Computed values

Formula, Symmetry, Case, Functional, Result
Ru3Ir, "Pmm2, orthorhombic", -0.75% biaxial strain parallel to (010), PBEsol, "density of states within about 0.2 eV of the Fermi level 0.783 states/eV per atom; mean Fermi velocity 5.994 10⁵ m/s; energy relative to the unstrained cell 3.830 meV/atom; mean in-plane stress, positive in tension -6.059 GPa"
ordered Ta0.2Nb0.8N, "Cm, monoclinic", +3% biaxial strain parallel to (001), r²SCAN, longest distance from Nb to its first shell of neighbours 2.307 Å; strain normal to the (001) plane -1.669 %
ScRuFe2O6, "R3, rhombohedral", [0001]–[11-20] shear strain: +2.25%, SevenNet-l3i5 (machine-learned potential), energy relative to the unstrained cell 0.841 meV/atom; shear stress 1.061 GPa
PtCu5, "Cmmm, orthorhombic", uniaxial strain ∥ [001]: -2%, PET-OMAD-S (machine-learned potential), "energy relative to the unstrained cell 1.194 meV/atom; uniaxial stress, positive in tension -1.516 GPa"